Calculated properties

crystal & space group & theory & net moment [μB per atom] \\
\hline
Ca6FeRh3O12 & R32 & r²SCAN+U & 0.00 \\
Ti3TaAl2C2 & P3m1 & r²SCAN & 0.00 \\
wolframite-type NiMoO4 & P2/c & r²SCAN+U & 0.00 \\
vanadium(III) fluoride & R-3c & HSE & 0.00 \\
Cu2MgSnTe4 & I-4 & r²SCAN+rVV10 & 0.00 \\
Ba4Bi2O9 & P-1 & r²SCAN & 0.00 \\
Kurrol's salt (sodium metaphosphate) & P21/c & r²SCAN & 0.00 \\
Zn2PN3 & Cmc21 & r²SCAN+rVV10 & 0.00 \\
Ti3HgC2 & P63/mmc & r²SCAN & 0.00 \\
KWSbO6 & Ima2 & r²SCAN & 0.00 \\
ZnBeO2 & Pna21 & r²SCAN & 0.00 \\
L12 LuPt3 & Pm-3m & r²SCAN & 0.00 \\
Ba3As2O6 & P-1 & r²SCAN & 0.00 \\
Ag2CdGeSeS3 & Cm & HSE & 0.00 \\
Pb6S5 & C2/m & r²SCAN+rVV10 & 0.00 \\
NiCu7 & Fm-3m & r²SCAN & 0.00 \\